DFT results

Within MS2, AlB2N2P (space group I-4m2, #119) (+1.5% uniaxial deformation along [001]) is found to have an energy relative to the unstrained cell of 2.168 meV/atom and a uniaxial stress, positive in tension of 5.191 GPa.
Ba2CuZn (space group R3m, #160) was studied in rVV10, where its elastic constant C13 equals 9.92 GPa, its elastic constant C33 equals 21.79 GPa, its elastic constant C44 equals 5.34 GPa, its Poisson's ratio (Hill average) equals 0.319, its longitudinal speed of sound in a polycrystal equals 2.377 km/s and its transverse speed of sound in a polycrystal equals 1.226 km/s.